Calculated properties

| crystal | symmetry | system | functional | result |
|---|---|---|---|---|
| KBaFeO3 | Cmce | (010) surface, ending in K over O | r²SCAN+U | moment within spheres of topmost atoms (Fe) 3.61 μB |
| LuWO4(010) | P2/c, #13 | 2 O termination above Lu | r²SCAN+U | moment within spheres of topmost atoms (W) 0.37 μB |
| CeRu2P2 | I4/mmm | (103) surface, ending in Ru over P | r²SCAN | moment within spheres of topmost atoms (Ce) 0.89 μB |
| Ba2Yb(BO3)2Cl | P21/m | (101) surface, ending in Cl over 2 O | r²SCAN | moment within spheres of topmost atoms (Yb) 0.92 μB |
| YCrO4 | I41/amd | (100) surface, ending in O over YCrO2 | r²SCAN | moment within spheres of topmost atoms (Cr) 0.62 μB |
| CrPS4 | C2/m | (001) surface, ending in 2 S over S | r²SCAN+rVV10 | moment within spheres of topmost atoms (Cr) 2.72 μB |
| C18H10Cl8CuF4N2S2(01-1) | P-1, #2 | H termination above Cl | r²SCAN+rVV10 | moment within spheres of topmost atoms (Cu) 0.58 μB |
| NiPt5(100) | P4/mmm, #123 | a half-occupied layer of Pt termination above NiPt2 | r²SCAN | moment within spheres of topmost atoms (Pt) 0.18 μB; moment within spheres of topmost atoms (Ni) 1.18 μB |
| NiGeO3(201) | Pmma, #51 | O termination above O and O | r²SCAN+U | moment within spheres of topmost atoms (Ni) 1.69 μB |
| Mn5GaSe8(110) | F-43m, #216 | MnSe (out of MnSe2) termination above Se (out of MnSe2) and Mn3GaSe4 | r²SCAN | moment within spheres of topmost atoms (Mn) 3.60 μB |
| LiYbCu2P2 | P-3m1 | (0001) surface, ending in half a plane of Li over Cu | r²SCAN | moment within spheres of topmost atoms (Yb) 0.42 μB |
| AlMoO4(311) | Cmmm, #65 | O termination above O and AlMo | r²SCAN+U | moment within spheres of topmost atoms (Mo) 0.38 μB |
| iron monoxide(10-1) | C2/c, #15 | FeO termination above FeO | r²SCAN+U | moment within spheres of topmost atoms (Fe) 3.32 μB |
| Ca2ScRuO6(010) | P21/c, #14 | O termination above O and Ca | r²SCAN | moment within spheres of topmost atoms (Ru) 1.35 μB |
| AgRu(SO4)2 | C2/m | (10-1) surface, ending in O over 3 O | r²SCAN | moment within spheres of topmost atoms (Ru) 0.59 μB |
| BaMnO2Se | Cmcm | (010) surface, ending in Se over Ba | r²SCAN | moment within spheres of topmost atoms (Mn) 2.58 μB |
| orthorhombic perovskite cupric selenite(001) | - | O termination above 2 O | r²SCAN | moment within spheres of topmost atoms (Cu) 0.65 μB |
| Rb2NaMnO4(10-1) | P21/m, #11 | Rb termination above O | r²SCAN+U | moment within spheres of topmost atoms (Mn) 1.54 μB |
| SrCaCu(PO4)2(010) | P-1, #2 | O (out of SrO) termination above PO (out of CaPO2), O, CaO (out of CaPO2), O, Sr (out of SrO) and Cu | r²SCAN | moment within spheres of topmost atoms (Cu) 0.55 μB |
| BaMn3(PO4)3(010) | Imma, #74 | a half-occupied layer of O termination above a half-occupied layer of BaPO2, a half-occupied layer of O and MnO2 | r²SCAN | moment within spheres of topmost atoms (Mn) 3.89 μB |
| Ag(AsF6)2 | P-1 | (100) surface, ending in F over 2 F | r²SCAN+rVV10 | moment within spheres of topmost atoms (Ag) 0.59 μB |
| tetragonal copper manganese arsenide(100) | - | MnCuAs termination above MnCuAs | r²SCAN | moment within spheres of topmost atoms (Mn) 4.09 μB |
| FeCuSb(101) | P4/nmm, #129 | Cu termination above Fe | r²SCAN | moment within spheres of topmost atoms (Fe) 2.82 μB |
| RuO2 | Pa-3 | (110) surface, ending in O over Ru2O2 | r²SCAN | moment within spheres of topmost atoms (Ru) 0.56 μB |